Computed values

Pd2AgSb (Fm-3m), (110) surface, 9.1 Å film; PET-MAD-S 1.6 (machine-learned potential); surface energy γ: 0.8 J/m²